DFT results

[transition-state theory on HSE06-D3(BJ)//r2SCAN+rVV10 with a ωB97M-V cluster correction] otherwise Cl-covered Ge(001)-2×1, reaction Si3H8(g) → Si2H5* + SiH3* (dissociative adsorption) at the two atoms of one dimer (bare Ge and bare Ge), 2.56 nm² cell (remark: r2SCAN+rVV10 missed its lab check on barriers; one fragment hasn't reached its own site): log10 of the rate of crossing the barrier in s⁻¹ (from the gas at 1 Torr, per free site, 400 °C) = 4.0, log10 of the rate of crossing the barrier in s⁻¹ (from the gas at 1 Torr, per free site, 500 °C) = 3.4, log10 of the rate constant of crossing the barrier in s⁻¹ (from the adsorbed state, 300 °C) = 7.8, log10 of the rate constant of crossing the barrier in s⁻¹ (from the adsorbed state, 400 °C) = 8.4, log10 of the rate constant of crossing the barrier in s⁻¹ (from the adsorbed state, 500 °C) = 8.8
[transition-state theory on rev-vdW-DF2//r2SCAN+rVV10] α-cristobalite SiO2(101) with 4.9 single silanols per nm², reaction O-WF5* + H2S → O-WF4(SH)* + HF (co-reactant's ligand exchange; following O-H* + WF6 → O-WF5* + HF; the grafted W is bonded to one O of the surface), 1.63 nm² cell (remark: r2SCAN+rVV10 missed its lab check on barriers; a higher saddle may lie on the way): log10 of the rate of crossing the barrier in s⁻¹ (from the gas at 1 Torr, per free site, 100 °C) = -8.7, log10 of the rate of crossing the barrier in s⁻¹ (from the gas at 1 Torr, per free site, 200 °C) = -6.9, log10 of the rate of crossing the barrier in s⁻¹ (from the gas at 1 Torr, per free site, 300 °C) = -5.8, log10 of the rate of crossing the barrier in s⁻¹ (from the gas at 1 Torr, per free site, 400 °C) = -5.0, log10 of the rate constant of crossing the barrier in s⁻¹ (from the adsorbed state, 100 °C) = -3.6, log10 of the rate constant of crossing the barrier in s⁻¹ (from the adsorbed state, 200 °C) = -0.9
[transition-state theory on RPBE//r2SCAN+rVV10] otherwise clean InP(111)A-2×2, reaction AsH3(g) + Cl* → AsH2* + HCl(g) (exchange with a surface group; the molecule's H atom bonds to the surface group's Cl atom, and the rest of the molecule stays on the surface) at a surface In atom, a neighbouring P bears H, 1.80 nm² cell (remark: not checked against measurements; the barrier may be largely the molecule's release from another site; the saddle may be that of another motion): log10 of the rate of crossing the barrier in s⁻¹ (from the gas at 1 Torr, per free site, 400 °C) = -4.4, log10 of the rate of crossing the barrier in s⁻¹ (from the gas at 1 Torr, per free site, 550 °C) = -2.9, log10 of the rate of crossing the barrier in s⁻¹ (from the gas at 1 Torr, per free site, 700 °C) = -1.9
[transition-state theory on HSE06-D3(BJ)//r2SCAN+rVV10] Si(100)-(2×1):H with one H per dimer atom, etch step (*Si)2(*SiH)SiH + CF3(g) → (*Si)2(*SiH)Si• + CHF3(g) (CF3• taking H), 1.18 nm² cell (remark: this method missed its lab check on barriers; semilocal DFT tends to lower or remove radicals' barriers): log10 of the rate of crossing the barrier in s⁻¹ (from the gas at 1 Torr, per free site, 25 °C) = 3.7, log10 of the rate of crossing the barrier in s⁻¹ (from the gas at 1 Torr, per free site, 250 °C) = 3.3, log10 of the rate of crossing the barrier in s⁻¹ (from the gas at 1 Torr, per free site, 600 °C) = 3.3
[transition-state theory on RPBE//r2SCAN+rVV10] Si(001)-(2×1):H, reaction Ga(CH3)3(g) + H* → Ga(CH3)2* + CH4(g) (exchange with a surface group; the two bonds swap partners) at a surface Ge atom next to Ge, 2.36 nm² cell (remark: not checked against measurements): log10 of the rate of crossing the barrier in s⁻¹ (from the gas at 1 Torr, per free site, 400 °C) = -8.5, log10 of the rate of crossing the barrier in s⁻¹ (from the gas at 1 Torr, per free site, 600 °C) = -6.2, log10 of the rate of crossing the barrier in s⁻¹ (from the gas at 1 Torr, per free site, 800 °C) = -4.8, log10 of the rate of crossing the barrier in s⁻¹ (from the gas at 1 Torr, per free site, 1000 °C) = -3.7
[transition-state theory on ωB97M-V//r2SCAN+rVV10] β-Si3N4(0001) with 6.0 surface NH2 and 6.0 surface NH species per square nanometre, reaction N-H* + SiCl4 → N-SiCl3* + HCl (first ligand exchange), 1.50 nm² cell (remark: r2SCAN+rVV10 missed its lab check on barriers; a lower path may exist): log10 of the rate of crossing the barrier in s⁻¹ (from the gas at 1 Torr, per free site, 100 °C) = 2.6, log10 of the rate of crossing the barrier in s⁻¹ (from the gas at 1 Torr, per free site, 200 °C) = 2.2, log10 of the rate of crossing the barrier in s⁻¹ (from the gas at 1 Torr, per free site, 300 °C) = 2.0, log10 of the rate of crossing the barrier in s⁻¹ (from the gas at 1 Torr, per free site, 400 °C) = 1.9
[transition-state theory on HSE06-D3(BJ)//r2SCAN+rVV10] bare InN(000-1)-2×2 surface with In adatoms, reaction C3H8(g) → CH(CH3)2* + H* (dissociative adsorption; CH(CH3)2 goes to the In adatom and H to the N rest atom) at an adatom and the nearest rest atom (bare In and bare N), 1.30 nm² cell (remark: r2SCAN+rVV10 missed its lab check on barriers; a spin crossing wasn't calculated): log10 of the rate of crossing the barrier in s⁻¹ (from the gas at 1 Torr, per free site, 400 °C) = 4.1, log10 of the rate of crossing the barrier in s⁻¹ (from the gas at 1 Torr, per free site, 550 °C) = 4.0, log10 of the rate of crossing the barrier in s⁻¹ (from the gas at 1 Torr, per free site, 700 °C) = 3.9, log10 of the rate constant of crossing the barrier in s⁻¹ (from the adsorbed state, 400 °C) = 11.1, log10 of the rate constant of crossing the barrier in s⁻¹ (from the adsorbed state, 550 °C) = 11.5, log10 of the rate constant of crossing the barrier in s⁻¹ (from the adsorbed state, 700 °C) = 11.8
[transition-state theory on rev-vdW-DF2//r2SCAN+rVV10] m-HfO2(-111) surface, adsorbate-free, reaction H2 → H* + H* (dissociative adsorption), 1.31 nm² cell (remark: r2SCAN+rVV10 missed its lab check on barriers): log10 of the rate of crossing the barrier in s⁻¹ (from the gas at 1 Torr, per free site, 100 °C) = -4.4, log10 of the rate of crossing the barrier in s⁻¹ (from the gas at 1 Torr, per free site, 200 °C) = -2.8, log10 of the rate of crossing the barrier in s⁻¹ (from the gas at 1 Torr, per free site, 300 °C) = -1.8, log10 of the rate of crossing the barrier in s⁻¹ (from the gas at 1 Torr, per free site, 400 °C) = -1.0